| formula | symmetry | case | functional | result |
|---|---|---|---|---|
| PtS | P42/m | Re substituting for Pt (site 2 of 3), 1 in 16 | DFT-LDA | theoretical energy of the lowest unoccupied state relative to the highest occupied state 0.000 eV |
| Ag2AuVTe4 | P-42m, #111 | - | r2SCAN meta-GGA | median optical transition energy 2.981 eV |